Calculated properties

compound; space group; case; theory; remark; result
AuPb4Pt3; P-3m1; -; DFT-r2SCAN; -; heat of formation -0.25 eV per atom
MgCo2S4 (magnesium cobalt sulfide); Fd-3m; -; an optimally tuned hybrid (PBE-based); -; "theoretical optimally tuned hybrid-functional separation between the lowest direct gap and the fundamental gap 0.53 eV; tuned short-range Hartree–Fock exchange fraction 18.5 %; Wannier spread Ω of the orbital used for tuning 2.18 Å²"
CuS4Sc2Tl; P2/m; -; r2SCAN+rVV10; -; theoretical bandgap 1.04 eV
NdHSe; P4/nmm; -; r2SCAN+rVV10; 4f levels left out; theoretical bandgap 0.16 eV
CoHfLa2O6; P21/c; -; r2SCAN+U; -; "calculated density 7.65 g cm⁻³; signed distance to the hull of all other phases (positive above) 2 meV/atom"
CdF8H16In5O16PbTl; P-1; -; HSE06+D3; -; theoretical bandgap 3.30 eV
Al9BaFe2; P6/mmm; -; DFT-r2SCAN; -; net magnetization 0.00 Bohr magnetons per atom
YTaO4 (yttrium tantalate); I41/amd; (1 0 1) slab; DFT-r2SCAN; -; surface energy σ 0.91 J m⁻²
AsNa7S2; Cmcm; -; HSE06+D3; -; heat of formation -0.96 eV per atom
B36V17Zr; P6/mmm; -; DFT-PBEsol; -; bulk elastic modulus 295 GPa
AsP6; P2; -; vdW-DF3-opt2; -; theoretical bandgap 1.28 eV
CaBi2O4; P42/mbc; -; a learned potential, on a structure that the potential relaxed and DFT didn't; -; "volume of the MLFF-optimized structure without DFT optimization 19.05 Å³ per atom; MLIP formation energy (MLIP-relaxed structure, no DFT relaxation) -1.783 eV per atom; ML-potential decomposition energy (negative if stable, structure relaxed by the potential and not by DFT) 51 meV/atom"
I2IrLa2; P-3m1; -; DFT-r2SCAN; -; "calculated density 6.66 g cm⁻³; signed distance to the hull of all other phases (positive above) 54 meV/atom; cohesive energy 4.85 eV per atom; density of states at the Fermi level 0.64 per eV per atom"
Hf3SiO8; I-42m; -; DFT-HSE06; -; theoretical minimum vertical gap between the valence and conduction bands 6.60 eV
h-yttrium indium oxide; -; -; r2SCAN, of the electrons alone, at long wavelengths; -; "birefringence 0.028; refractive index (RI) 2.013"
Ca7Sc2O10; C2/m; (11-2) surface; DFT-r2SCAN; -; E_vac − E_VBM 4.50 eV
Ge3Mn5; P63/mcm; (0001) slab; DFT-r2SCAN; -; surface energy σ 1.11 J m⁻²
La18Pd15ZnSn14; Amm2; -; DFT-r2SCAN; -; theoretical bandgap 0.00 eV
Nb2Co3Ge; P63/mmc; (11-21) surface; DFT-r2SCAN; -; surface energy σ 2.54 J m⁻²
pyrochlore lutetium stannate; -; -; DFT-HSE06; -; "theoretical minimum vertical gap between the valence and conduction bands 4.46 eV; theoretical E_gap with SO coupling 4.44 eV; calculated density 8.50 g cm⁻³; signed distance to the hull of all other phases (positive above) -21 meV/atom"
La3AcSi4O13; P-1; -; DFT-r2SCAN; -; net magnetization 0.00 Bohr magnetons per atom
Ga5Os2Si; Cmm2; -; DFT-r2SCAN; -; heat of formation -0.24 eV per atom
Al4CuIr3; Im-3m; (1 1 0) slab; DFT-r2SCAN; -; surface energy σ 1.57 J m⁻²
Fe2Mg7O9; C2; -; r2SCAN+U; -; bulk elastic modulus 164 GPa
K2Mo2O7 (potassium dimolybdate); P-1; -; DFT-r2SCAN; -; net magnetization 0.00 Bohr magnetons per atom
Bi2CdS4; C2/m; -; r2SCAN+rVV10; -; bulk elastic modulus 42 GPa
Mn2NiPd5; Cmmm; (2 2 1) slab; DFT-r2SCAN; -; surface energy σ 1.54 J m⁻²
CdCuHgTe3; C2/m; (0 0 1) slab; r2SCAN+rVV10; -; surface energy σ 0.22 J m⁻²
Ga3Li3N4; I-42m; (1 1 1) slab; DFT-r2SCAN; -; surface energy σ 0.92 J m⁻²
Cr2F8Sn; P-1; -; DFT-HSE06; -; theoretical bandgap 3.93 eV
Bi2ZnO5; Pbca; -; the study of doping limits (r2SCAN, against HSE06's band edges); -; "E_CBM − E_pin for n-type doping -0.57 eV; E_pin(p-type) − E_VBM 0.59 eV"
CaDyOs2Si2; P4/nmm; -; DFT-r2SCAN; 4f moments left out; net magnetization 0.00 Bohr magnetons per atom